DFT (r2SCAN) predicts that HfNi2Ru4Zn (Amm2, orthorhombic) has a length of lattice vector a of 4.302 Å, a b of 5.454 Å, a c of 9.313 Å, a mass per unit volume of 11.63 g/cc, a mean NN distance of 2.563 Å and a shortest Hf–neighbor distance in the first coordination shell of 2.628 Å.
DFT (LDA) predicts that C6H8N2O2 (P21/c, monoclinic) (remark: doubtful: it includes the strain energy of another functional's geometry) has a heat of formation of -0.27 eV/atom.
DFT (PBEsol) gives Hf2MnSe4 (C2/m, monoclinic) (same cell size and shape as Hf2MnS4) a magnetic moment of 0.45 Bohr magnetons per atom.
DFT (r2SCAN) predicts that BiInO3 (Pna21) (+0.8% uniaxial strain along [010]) has a m_e* of 0.91 m₀.
SevenNet-0 (machine-learned potential) predicts that NaCdPS4 (I-4) has a stiffness matrix element C44 of 3.93 GPa, a Poisson's ratio (Hill) of 0.411, a polycrystalline longitudinal sound velocity of 3.276 km s⁻¹, a transverse sound velocity v_t of the polycrystalline aggregate of 1.274 km s⁻¹ and a Debye characteristic temperature from elastic data of 142.6 K.
DFT (r2SCAN) predicts that BiS3Sb3Te3 (Imm2, orthorhombic) (external pressure of 4 GPa) has a maximum distance from Te to its first-shell neighbors of 3.338 Å and a (V − V_0)/V_0 of -7.268 %.
hybrid DFT (HSE06) gives MnCoNiAu6 (Cm) (remark: doubtful: the cells may be in different spin or electronic states, so their differences needn't come from the stated change) a mean density of states in a window of roughly ±0.2 eV centred on E_F of 0.293 states/eV per atom and a spin polarization near the Fermi level of -21.05 %.
DFT (r2SCAN) gives Pb4Se3Te3Zn2 (C2/m, monoclinic) (external pressure of 3 GPa) (remark: doubtful: the gap is so narrow that the bands may be crossed or inverted) a computed E_g^dir of 0.731 eV.
r2SCAN+rVV10 predicts that AuCu4In (Cmmm, orthorhombic) (same cell size and shape as AuAg4In) has a mean density of states in a window of roughly ±0.2 eV centred on E_F of 0.309 states/eV per atom.
r2SCAN+D3(BJ) predicts that PtTa2Te6 (P-1, triclinic) has a heat of formation of -0.39 eV/atom.
DFT (PBEsol) predicts that Ge2Pb3SSe4 (R3m, rhombohedral) (same cell size and shape as Pb3Sn2SSe4) has a harmonic average of the effective mass of holes over crystal directions of 0.205 m₀.
PBE+U predicts that GdAu3Pb6 (Cmcm) has a heat of formation of -0.04 eV/atom.